Calculated properties

rhombohedral InAlNSb (R3m) / DFT (PBEsol) (remark: doubtful: it includes the strain energy of another functional's geometry) / formation energy from the elements 0.0 eV per atom
trigonal ordered Sn$_{0.75}$Si$_{0.25}$ (P3m1) / DFT (PBEsol) / formation energy from the elements 0.1 eV per atom
monoclinic Ga$_2$HfMoO$_8$ (Cm) / SCAN (remark: doubtful: it includes the strain energy of another functional's geometry) / formation energy from the elements -2.5 eV per atom
BiSbSeTe2 (R3m), sheet, 1 layer / PBE+D3(BJ) / formation energy from the elements -0.2 eV per atom
orthorhombic PtSn$_4$ (Ccce) / DFT (PBEsol) / formation energy from the elements -0.3 eV per atom
monoclinic ordered In$_{0.6}$Ga$_{0.4}$P$_{0.6}$Sb$_{0.1}$As$_{0.3}$ (Pm) / PET-MAD-S 1.6 (machine-learned potential) / formation energy from the elements -0.4 eV per atom
monoclinic ordered Zr$_{0.5}$Ti$_{0.5}$O$_2$ (C2/m) / MACE-MPA-0+D3(BJ) (machine-learned potential) / formation energy from the elements -3.4 eV per atom [experiment: ZrTiO4 (Pbcn): formation enthalpy = -2024.1 kJ/mol, or -3.4964 eV/atom (298 K)]
CoNiCu (I4mm) / DFT (PBE) (remark: doubtful: it includes the strain energy of another functional's geometry) / formation energy from the elements 0.1 eV per atom
orthorhombic W$_2$Mo (Cmmm) / MACE-MPA-0 (machine-learned potential) / formation energy from the elements 0.0 eV per atom
trigonal NiCuAl$_3$ (P3m1) / DFT (PBE) / formation energy from the elements -0.4 eV per atom
trigonal In$_3$NAsSb (P3m1) / DFT (r2SCAN) (remark: doubtful: it includes the strain energy of another functional's geometry) / formation energy from the elements 0.0 eV per atom
Bi2Sb2SeTe5 (Cm) / optB86b-vdW (remark: doubtful: it includes the strain energy of another functional's geometry) / formation energy from the elements -0.2 eV per atom